DFT results

Ge2 Nd1 Ru2 [I4/mmm, tetragonal], (101) face, top layer a half-occupied layer of Nd, then Ru by r2SCAN meta-GGA → direction-averaged surface stress (tensile positive) 0.6 N/m
Hf2 N4 Ti3 [P-3m1, trigonal], (10-13) face, top layer Ti, then HfN2, Ti and HfN2 by r2SCAN meta-GGA → surface energy γ 1.67 J m-2
TlBi2Cl7 [P-1], (10-1) surface, ending in Cl over Cl and 3 Cl by r²SCAN+rVV10 → perpendicular relaxation of the outermost chlorine atoms away from the slab's central plane -0.01 Å
As3 In4 P1 [Pmm2, orthorhombic], Va_{P} center by DD-RSH-CAM (remark: further charges may be stable) → (3+/+) level relative to the valence band maximum 0.14 eV, (3+/+) level's depth below the conduction band minimum 0.56 eV, (+/-) level relative to the valence band maximum 0.63 eV, (+/-) level's depth below the conduction band minimum 0.07 eV
Ir4 Sc3 Zn1 [P4/mmm, tetragonal], (001) face, top layer Zn, then Ir by r2SCAN meta-GGA → work function Φ 3.90 eV
Ca7 Ge3 H3 Li1 [Pnma, orthorhombic], Va_{Ge} center, site 4c at 0.39 0.25 0.42, in the growth that favours it most by r²SCAN with HSE06 band edges (remark: further charges may be stable) → E_form (E_F at midgap) 0.41 eV
orthorhombic silver gallium sulfide, Va_{Ag} center by r²SCAN with HSE06 band edges → (0/-) level relative to the valence band maximum 0.12 eV, (0/-) level's depth below the conduction band minimum 2.26 eV
V0.375Sn0.625O2 [P4_2/mnm, tetragonal], random mixed crystal by HSE06 hybrid DFT → computed band gap 2.74 eV
diamond cubic silicon, Bi_{Si}-Bi_{Si} by HSE06 hybrid DFT → E_bind for (Bi_{Si}–Bi_{Si})^{2+} from Bi_{Si}^{+} + Bi_{Si}^{+} (isolated defects minus complex) -0.45 eV, E_bind for (Bi_{Si}–Bi_{Si})^{+} from Bi_{Si}^{0} + Bi_{Si}^{+} (isolated defects minus complex) -0.14 eV, E_bind for (Bi_{Si}–Bi_{Si})^{0} from Bi_{Si}^{0} + Bi_{Si}^{0} (isolated defects minus complex) 0.14 eV
Ag2 Ca1 O4 [I4_1/a, tetragonal], Ca_{i} center by r²SCAN with HSE06 band edges (remark: further charges may be stable) → (2+/+) level relative to the valence band maximum 1.27 eV, (2+/+) level's depth below the conduction band minimum 1.21 eV, (+/0) level relative to the valence band maximum 1.77 eV, (+/0) level's depth below the conduction band minimum 0.71 eV
B6 Co21 U2 [Fm-3m, cubic], Al at infinite dilution by r2SCAN meta-GGA (remark: it replaces Co; with a chemical potential of 0.0 eV for the replaced atom) → enthalpy of dissolution of the solute from its elemental form -1.04 eV
Mo1 Nb2 Rh1 [P4/mmm, tetragonal], (101) face, top layer a half-occupied layer of Mo, then Nb by r2SCAN meta-GGA → direction-averaged surface stress (tensile positive) 2.3 N/m